Crystal & Symmetry & System & Functional & Remark & Result \\
\hline
diamond (carbon) & - & As$_{\mathrm{C}}$-C$_{\mathrm{i}}$ pair, charge +2, spin 1/2, about Cs symmetry, nucleus: C with 4 C at 1.52 to 1.55 Å, 2.29 Å from the atom with the most spin, mean of 2 alike & hybrid DFT (HSE06) & - & isotropic ¹³C hyperfine coupling constant 30.8 MHz; b(¹³C) (where A∥ = a + 2b) 5.10 MHz; N↑ − N↓ in the atom's Voronoi cell 0.037 electrons; s-projected spin magnetization within the atom's PAW sphere 0.005 electrons; p-projected spin magnetization within the atom's PAW sphere 0.024 electrons \\
3C-silicon carbide & #216 & C$_{\mathrm{Si}}$-v$_{\mathrm{Si}}$ pair, 3C polytype, charge -1, spin 3/2, about Cs symmetry, nucleus: C with 3 Si at 1.83 Å, 3.38 Å from the atom with the most spin, mean of 2 alike & r2SCAN on HSE06 geometries & in a test radical the isotropic part was over 25% off the all-electron value & isotropic ¹³C hyperfine coupling constant 59.2 MHz; b(¹³C) (where A∥ = a + 2b) 16.9 MHz \\